First-principles data

crystal  symmetry  system  method  remark  average volume per atom [Å3/atom]
tetragonal Al₂Cu₂Ti  I4/mmm  -  SCAN+rVV10  -  13.8
Ga3NPSb  P3m1  at 8 GPa  mBEEF  -  18.1
tetragonal Ni₂BaP₂  I4/mmm  +1.2% biaxial strain in the (001) plane  DFT-PBEsol  -  17.8
tetragonal W₃Nb₂Zr  P4/mmm  -  DFT-r2SCAN  -  17.5
monoclinic NbSrP₂O₈  C2/m  -  DFT-HSE06  -  13.8
tetragonal PbSnHg₂P₄  I4̄  -  r2SCANh  -  26.0
SnCGeSi5  Pmm2  -  GFN1-xTB (tight binding)  -  20.3
orthorhombic SnRhIrMn  Pmmm  -  DFT (LDA)  not the ground state  14.7